CdGaSbTe (No. 31), (010) surface by r2SCAN+rVV10 → E_surf 0.37 J/m2
MgHgS2 (No. 115) by DD-r2SCANH with spin-orbit coupling → calculated energy band gap 2.51 eV
NiSi16N31 (R3), (13-41) surface by r²SCAN → E_surf 1.93 J/m2
CoNiSb2 (No. 164) by r²SCAN → density 8.89 g/cm^3, E_hull (compound itself excluded from the hull) 38 meV/atom, cohesion energy 3.73 eV atom⁻¹, total DOS at the Fermi energy 0.47 per eV per atom
MoRu2 (No. 12) by r²SCAN → density 11.63 g/cm^3, cohesion energy 6.10 eV atom⁻¹, total DOS at the Fermi energy 0.816 per eV per atom
HfVTc (No. 74) by r²SCAN → shear modulus 71 GPa, modulus of elasticity in tension 192 GPa
CaCdSiSe4 (No. 40), (110) surface by band alignment in G0W0 (on r2SCAN's bands) → E_vac − E_VBM at the G0W0 level 6.93 eV, E_vac − E_CBM (G_0W_0) 3.59 eV, G0W0 driving force for photocatalytic hydrogen evolution at pH 7 0.44 eV, E(O2/H2O) − E_VBM (G0W0, pH 7) 1.68 eV, G₀W₀ minimum band-edge margin for overall water splitting at neutral pH on the lowest-energy surface 0.44 eV
C4N5S3 (No. 14) by r2SCAN+rVV10 → formation energy per atom 0.28 eV atom⁻¹